Simulation summary

- VMnF6 (P4_2nm, tetragonal): r2SCAN+U calculated band gap 1.30 eV